First-principles data

With PET-OMAD-S (machine-learned potential), we obtain for monoclinic NbW3 [P2/m] a lowest zone-center optical phonon frequency (negative if imaginary) of 138.4 cm^-1.

Calculations on LaAgBiSb [P4/nmm] with DFT (PBE) yield a lowest zone-center optical phonon frequency (negative if imaginary) of 41.79 cm^-1.

With PET-OMat-S (machine-learned potential), we obtain for trigonal BiGa2N3 [P3m1] (fixed InGa2N3 cell) a lowest zone-center optical phonon frequency (negative if imaginary) of 25.93 cm^-1.

Calculations on trigonal GeSi5C6 [P3m1] ((0001)-plane biaxial strain: -4.5%, cell clamped out of plane) with GFN1-xTB (tight binding) yield a lowest zone-center optical phonon frequency (negative if imaginary) of 102.3 cm^-1.

Calculations on YBiV2O8 [I-4] with DFT (PBE) yield a lowest zone-center optical phonon frequency (negative if imaginary) of 79.96 cm^-1.

Calculations on orthorhombic Fe2CoPt3Ni2 [Cmmm] with SevenNet-0 (machine-learned potential) yield a lowest zone-center optical phonon frequency (negative if imaginary) of 55.20 cm^-1.

Calculations on monoclinic Ti2ZrMoGe4 [C2/m] with MACE-MPA-0 (machine-learned potential) yield a lowest zone-center optical phonon frequency (negative if imaginary) of 74.13 cm^-1.

Calculations on orthorhombic GaInAsSb [Pmm2] (uniaxial strain ∥ [010]: +2%, transverse dimensions constant) with DFT (PBE) yield a lowest zone-center optical phonon frequency (negative if imaginary) of 51.44 cm^-1.